Simulation summary

Q: What does MACE-MPA-0 (machine-learned potential) give for AgCuMgSnTe$_4$ (space group I$\bar{4}$) (+2% uniaxial strain along [001], other dimensions held)?
A: The elastic strain energy is 1.837 meV atom⁻¹ and the uniaxial tensile stress (negative in compression) is 0.893 GPa.

Q: What does hybrid DFT (HSE06) give for AlBNP (space group P3m1)?
A: The computed electronic band gap is 2.2 eV.